Computed values

LAK predicts that Al3GaInY2Sb7 (Cm, No. 8) (remark: doubtful: it includes the strain energy of another functional's geometry) has an E_f of -0.31 eV/atom. evGW0@r2SCAN predicts that orthorhombic calcium zirconate (Pnma, No. 62) (at a pressure of 12 GPa) has a theoretical direct gap Eg,dir of 6.234 eV. r2SCAN gives W2CrMn (Fm-3m) (on the lattice of Nb2CrMn) a ⟨dNN⟩ of 2.656 angstrom and a mean bond length between the W site and its 8 nearest neighbours of 2.656 angstrom. SevenNet-0+D3(BJ) (machine-learned potential) gives PbBaCl (R-3m, No. 166) an E_f of -1.58 eV/atom. MS1 predicts that SiH8 (I-4m2, No. 119) (at a pressure of 2 GPa) (remark: doubtful) has a conduction-band effective mass of 0.72 mₑ. LDA gives NiCoAs (P4/nmm, No. 129) a density of states within about 0.2 eV of the Fermi energy of 0.321 states/eV per atom. PBEsol gives NbZrSi2Sb2 (P4mm, No. 99) (in the unit cell of ZrNbSi2As2) an elastic constant C33 of 374.9 GPa, an elastic constant C44 of 162.7 GPa, a Poisson's ratio (Voigt–Reuss–Hill average) of 0.241, a longitudinal wave velocity of the polycrystalline aggregate of 7.047 km s⁻¹, a transverse elastic wave velocity in the polycrystal of 4.116 km s⁻¹ and an elastic Debye temperature θD of 531.6 K. r2SCAN predicts that BaAl2ZrO6 (I-42m) has an E_f of -3.23 eV/atom.